{"formula": "CuAl3", "sg": "Pm-3n", "xc": "SCAN", "cell volume per atom [A^3/atom]": 14.8}
{"formula": "CoNiSn4", "sg": "No. 123", "xc": "DFT-PBEsol", "cell volume per atom [A^3/atom]": 19.3}
{"formula": "HfMo3N4", "sg": "No. 221", "xc": "SOGGA", "cell volume per atom [A^3/atom]": 10.2}
{"formula": "Sc2InGaN4", "sg": "No. 10", "xc": "DFT (r2SCAN)", "cell volume per atom [A^3/atom]": 11.3}